Crystal & Symmetry & Theory & Electronic permittivity by r2SCAN \\
\hline
MgZrTeO6 & P321 & r2SCAN meta-GGA & 3.90 \\